First-principles data

Formula; Symmetry; System; Method; Remark; Result; observed
SnHfGeSiO8; No. 3; -; GGA-PBE; -; effective mass of electrons 0.32 m_0; -
theta-Al2O3; C2/m; (100) surface, 5.8 Å film; HSE06@PBE; -; calculated band-gap energy 5.98 eV; bulk Al2O3 (θ, C2/m): band gap 7.4 eV
ilmenite-type ZnSiO3; -; -; GGA-PBE; -; "Voigt–Reuss–Hill shear modulus 59.23 GPa; Young's modulus (Voigt–Reuss–Hill average) 160.2 GPa; elastic stiffness coefficient c11 400.0 GPa; elastic stiffness coefficient c12 146.6 GPa; elastic stiffness coefficient c13 77.41 GPa; elastic stiffness coefficient c33 274.7 GPa"; -
TaNbP2; Imm2; -; GGA-PBE; -; density of states within about 0.2 eV of the Fermi energy 0.184 states/eV per atom; -
In5Ga2P7; Cm; Sn substituting for In (site 3 of 3), 1 in 10; GGA-PBEsol; -; ΔE_sub 1.06 eV; -
LiMgN; -; (101) film, about 12 Å thick, with Cu for the outermost Li; HSE; -; calculated Eg^dir 2.296 eV; -
HfTiSi4; P2/c; (001) surface, 6.1 Å film; GGA-PBE; -; surface formation energy 1.77 J m⁻²; -
MgSnO2; No. 11; -; r²SCAN; doubtful: it includes the strain energy of another functional's geometry; ΔHf -2.03 eV per atom; -